First-principles data

A (121) slab of RhCu4 (I4/m) was studied in r2SCAN, where its surface energy per unit area equals 1.66 J/m2.
A (100) slab of CoAl6 (Cmcm) (ISPIN = 1) was studied in r2SCAN+rVV10, where its surface energy per unit area equals 1.25 J/m2.
A (010) slab of AlSiCN (Pmc21) was studied in r2SCAN, where its surface energy per unit area equals 1.98 J/m2.
Within r2SCAN, the (103) surface of alpha-BaZn2As2 (Pnma) (remark: may be polar) is found to have a surface energy per unit area of 0.74 J/m2.
Within r2SCAN, a (132) slab of NbW2Mo8 (C2/m) is found to have a surface energy per unit area of 3.20 J/m2.
Within r2SCAN+rVV10, a (021) slab of CrB-type ZrAl (Cmcm) is found to have a surface energy per unit area of 2.12 J/m2.
A (01-12) slab of Ho2FeAl3 (R-3m) was studied in r2SCAN+rVV10, where its surface energy per unit area equals 1.68 J/m2.
A (011) slab of Sr2SnBi2 (Cmc21) was studied in r2SCAN+rVV10 (remark: may be polar), where its surface energy per unit area equals 0.57 J/m2.